| Compound | Space group | Theory | Mixing energy relative to CdZn2STe2 and CdZn2SSe2 in the P3m1 structure [meV/atom] |
|---|---|---|---|
| Cd2S2Se3TeZn4 | Cm | hybrid DFT (HSE06) | 5.138 |